First-principles data

According to r2SCAN + T-matrix and Boltzmann transport, a substitutional Pd impurity at the C site in 4H-SiC [P63mc, #186] (4H phase, 1×10²⁰ cm⁻³ defects on C h sites, charge state +2, at 300 K, within the RTA, without free-carrier scattering) (remark: this method missed its lab check on dopants that give free carriers; the defect's scattering is probably a little low) has a 50% accumulation frequency of the lattice thermal conductivity of 5.2 THz and a phonon mean free path at 50% cumulative thermal conductivity of 230 nm.